We ran r2SCAN on an In atom (neighbours O at 2.02, 2.05, 2.12 and 2.22 Å; nearest metal Zn at 3.28 Å; 3.05 Å from the defect) at an O vacancy (charge +2; the missing O was bonded to 3 In and 1 Ga; nearest metals In at 2.1 Å, Ga at 2.3 Å, In at 2.5 Å, In at 3.0 Å and Ga at 3.3 Å) in amorphous InGaZnO4 (remark: such values missed their lab check, which had only other elements; a learned potential made the glass; includes a lasting rearrangement of the glass) and found that its ¹¹⁵In NQCC (C_Q) is -242 MHz and its asymmetry parameter of the nuclear quadrupole interaction is 0.52.